Simulation summary

InCo3BiS2 (R-3m, no. 166), under biaxial strain of +3% in the (0001) plane, other dimensions fixed by PBEsol => nearest-neighbor distance averaged over all atoms 2.323 angstrom, shortest In–neighbor distance in the first coordination shell 2.719 angstrom, longest In bond length in the first coordination shell 2.719 angstrom